Compound; Space group; Theory; Remark; net spin moment [μB/atom]
hexagonal Mo3Re3Si2B; P-62m; r2SCAN; -; 0.00
rhombohedral K4Au7Ge2; R-3m; r2SCAN; -; 0.00
orthorhombic ErCoSi2; Cmcm; r2SCAN+rVV10; 4f moments left out; 0.00
rhombohedral CuSiPS; R3m; r2SCAN; -; 0.00
tetragonal LiCo2Al4; P4/mmm; r2SCAN; -; 0.00
trigonal CaBi2Br2; P-3m1; r2SCAN+rVV10; -; 0.00
orthorhombic Ba2PtBi4; Amm2; r2SCAN; -; 0.00
orthorhombic Ca3PN; Pnma; HSE06; -; 0.00